Calculated properties

tetragonal (P42/nmc) ZrO2 with Gd on 12.5% of the cation sites and F on 6.25% of the anion sites, stress-free, one quasi-random Zr28Gd4O60F4 cell
functional: r2SCAN+rVV10
effective number of nearest neighbors of Gd: 7.7
mean bond length at Gd sites: 2.340 Å
effective number of nearest neighbors of Zr: 6.6
mean bond length at Zr sites: 2.148 Å
effective number of nearest neighbors of O: 3.3
mean bond length at O sites: 2.166 Å

NbN (P-6m2), interstitial Al
functional: DFT (r2SCAN)
net Bader charge of aluminum: 1.66 e
atomic magnetic moment of aluminum: 0.0 Bohr magnetons
trace of the relaxation volume tensor: 15.4 Å³
shortest aluminum-nitrogen distance: 1.80 Å

wurtzite GaN with Mg on 16.7% of the cation sites and Ti on 16.7% of the cation sites, stress-free, one quasi-random Ga32Mg8Ti8N48 cell, uniform polarization reversal through the layered hexagonal structure
functional: HSE06 on r2SCAN+rVV10 geometries
remark: not checked against measurements
polarization reversal barrier: 259.6 meV per formula unit

clean (2 × 1) Si(001) surface, band of the Si-Si stretch of SiH2 bonded to Si (one mode per cell) at the reacting site after the step Si2H6(g) → Si2H5* + H* (at the two atoms of one dimer (bare Si and bare Si)), cell area 2.4 nm²
functional: rev-vdW-DF2
remark: the product may have lower forms
mean length of the bonds involved in the stretch: 2.360 Å

CH3CCH2* → CH2CCH2* + H* step on the Ni-terminated δ-Ni2Si(100) slab (axes b < a < c)
functional: rev-vdW-DF2
remark: this method missed its lab check
activation barrier relative to the adsorbed reactant: 0.87 eV

gaseous MoCp2(NH2)2, name: diamidobis(cyclopentadienyl)molybdenum
functional: ωB97M-V//ωB97X-D3(BJ)
remark: not checked against measurements; a ground state's spin is unsure; spin-contaminated
vertical detachment energy (VDE) of the anion: 1.18 eV

clean W(110), ordered monolayer of the phosphonic acid C11H25O4P (R-PO(OH)2 → RPO3H* + ½ H2, R = 11-hydroxyundecyl)
functional: r2SCAN+rVV10 on rev-vdW-DF2 geometries
remark: this kind of calculation missed its lab check
surface coverage that minimizes the energy per molecule (out of 3.54, 4.04 and 4.72): 4.72 molecules/nm²

gas-phase reaction GaMe2(vinyl) → GaHMe2 + C2H2
functional: transition-state theory on PBE0-D3(BJ)
remark: not checked against measurements
log10(k∞/s⁻¹) at 200 °C: -11.3
log10(k∞/s⁻¹) at 300 °C: -7.0
log10(k∞/s⁻¹) at 400 °C: -4.0

clean Ru(0001), reaction Ru(tmm)(CO)3 → Ru(tmm)(CO)2* + CO* (Ru(tmm)(CO)3 = tricarbonyl(trimethylenemethane)ruthenium) at a full inhibitor layer of 2,2,6,6-tetramethyl-3,5-heptanedione (enol) (bound by Hthd → C11H19O2* + ½ H2; 1.9 per nm²), less one molecule per cell,, 1.57 nm² supercell
functional: r2SCAN+rVV10
remark: the inhibitors move aside, over an unknown barrier
shorter forming-or-breaking Ru-C distance at the TS: 1.89 Å
d_long(Ru-C) of the reacting pairs at the TS: 2.39 Å
Ru–Ru distance at the reaction center in the transition-state structure: 2.69 Å

F⁻ coordination to aqueous [CrF(H2O)5]²⁺ forming [CrF2(H2O)4]⁺ and releasing H2O
functional: ωB97M-V/C-PCM//B3LYP-D4 with no outer waters
remark: the same calculation in ωB97M-V/SMD missed its lab check
log₁₀ K_bind (25 °C): 25.9

perovskite polymorph of BaZrO3, (001) film at +3% biaxial strain, space group Ima2, pseudocubic axes a ≤ b
functional: DFT-PBEsol
remark: not checked against measurements; functionals disagree on how polar it is; the cell is polar, so this may be a frozen ferroelectric's response
P_ionic from formal oxidation states: 10.8 μC/cm²

a Si dangling bond (backed by three O) with added H near the interface of SiO2 on Si(001) (model 3), 3.6 Å into the amorphous SiO2 from interface 2
functional: DFT (r2SCAN)
remark: one site in one model; a lower structure may be missing; the same calculation in HSE06 missed its lab check
E(products) − E(reactants) for passivation by atom exchange with molecular H2, with εF at silicon midgap: -1.88 eV